Computed values

| Compound | Space group | System | experiment | Theory | Remark | Result |
|---|---|---|---|---|---|---|
| tetragonal LiGaGeSe4 | No. 82 | - | - | r2SCAN+rVV10 | - | V/N 24.2 Å^3/atom |
| Mg5Hg3Sb | P63/mcm | - | - | PBEsol | - | V/N 21.7 Å^3/atom |
| orthorhombic NaZr2N3 | No. 71 | - | - | r2SCAN, with polar phonons by Feynman's polaron | - | m_p* (large electron polaron) 0.429 m0 |
| tetragonal ScZrRh5P2 | No. 123 | - | - | PBEsol | - | crystal density 8.94 g/cc; N(E_F) 0.45 per eV per atom |
| orthorhombic SrCuH | No. 63 | element: Cu | - | r2SCAN, with a core hole | - | site-averaged copper 2p3/2 XPS binding energy calculated with a core hole 932.85 eV; range of Cu 2p3/2 core-level binding energies across sites 0.00 eV |
| tetragonal MgPtSn | No. 131 | - | - | r²SCAN | - | V/N 20.9 Å^3/atom |
| monoclinic trilithium hexafluoroaluminate | No. 12 | - | - | r²SCAN | - | computed band gap 8.35 eV |
| tetragonal lead chlorobromide | No. 129 | - | - | HSE06 | - | computed band gap 4.16 eV |
| rhombohedral lead chloride iodide | No. 166 | - | - | r2SCAN+rVV10 | without LO-TO splitting | highest phonon wavenumber at q = 0 (without LO–TO splitting) 175 cm^-1 |
| trigonal Bi2SnTe2F | No. 164 | - | - | r²SCAN | - | total magnetic moment per atom 0.00 μ_B/atom |
| hexagonal Mg6PtAl2 | No. 189 | - | - | r2SCAN, from the optical spectrum | - | Drude plasma frequency 4.89 eV |
| orthorhombic RbYMo2O8 | No. 60 | - | - | r²SCAN | without LO-TO splitting | highest phonon wavenumber at q = 0 (without LO–TO splitting) 968 cm^-1 |
| tetragonal LuCu2Be2 | No. 139 | - | - | PBEsol | - | total magnetic moment per atom 0.00 μ_B/atom |
| orthorhombic LiTlCdO3 | No. 44 | - | - | r²SCAN | - | high-frequency dielectric constant 5.91; wavenumber of the softest optical phonon 28 cm^-1; highest zone-centre vibrational frequency including the LO shift 531 cm^-1; frequency of Li vibrating in phase with its periodic images 239 cm^-1 |
| HfTi2B4 | Immm | - | - | r²SCAN | - | total magnetic moment per atom 0.00 μ_B/atom |
| orthorhombic K2TeSe2 | No. 44 | - | - | r²SCAN | - | high-frequency dielectric constant 6.47; frequency of the softest optical mode at the Brillouin-zone center 54 cm^-1; highest zone-centre vibrational frequency including the LO shift 197 cm^-1 |
| orthorhombic K2CuNbS4 | No. 70 | - | - | r2SCAN+rVV10 | - | total magnetic moment per atom 0.00 μ_B/atom |
| monoclinic Li2LuSbS4 | No. 5 | - | - | an optimally tuned hybrid (PBE-based) | - | tuned short-range Hartree–Fock exchange fraction 29.0 %; spread of the Wannier function used for tuning 2.09 Å² |
| orthorhombic ThMn2Al2Si | No. 65 | - | - | r²SCAN | - | V/N 17.2 Å^3/atom |
| orthorhombic Re2Si | No. 62 | - | - | r²SCAN | - | formation enthalpy -0.23 eV/atom |
| hexagonal CrBe2 | No. 194 | - | - | r²SCAN | - | computed band gap 0.77 eV |
| Tl2Zr(PO4)2 | P-3 | - | - | r²SCAN | - | high-frequency dielectric constant 3.24; wavenumber of the softest optical phonon 40 cm^-1; highest zone-centre vibrational frequency including the LO shift 1148 cm^-1; highest principal index of refraction 1.81; max. principal BEC of Zr 5.92 e |
| orthorhombic Y3AsS2 | No. 71 | - | - | r²SCAN | - | total magnetic moment per atom 0.00 μ_B/atom |
| tetragonal Ba4PtBiP | No. 123 | - | - | r²SCAN | - | total magnetic moment per atom 0.00 μ_B/atom |
| orthorhombic Nb3O7F | No. 35 | - | - | r²SCAN | - | formation enthalpy -2.91 eV/atom |
| orthorhombic AuSe2Cl | No. 63 | - | - | HSE06 | - | computed band gap 0.00 eV |
| Cs2PtSb2 | Cmcm | - | - | r2SCAN+rVV10 | - | formation enthalpy -0.61 eV/atom |
| Hg2Ge2O5 | C2 | - | - | r²SCAN | - | total magnetic moment per atom 0.00 μ_B/atom |
| B20 PtAl | P213 | - | density = 12.8 g/cm³ (X-ray) | PBEsol | - | crystal density 12.78 g/cc; N(E_F) 0.15 per eV per atom |
| LiPt3Cd2 | P4/mmm | - | - | PBEsol | - | crystal density 14.82 g/cc; N(E_F) 0.296 per eV per atom |
| Suzuki-type Na6CdCl8 | - | - | - | r2SCAN, of the electrons alone, at long wavelengths | - | index of refraction 1.580; optical birefringence 0.000 |
| orthorhombic Cs2V4O11 | No. 25 | - | - | r²SCAN | - | V/N 17.3 Å^3/atom |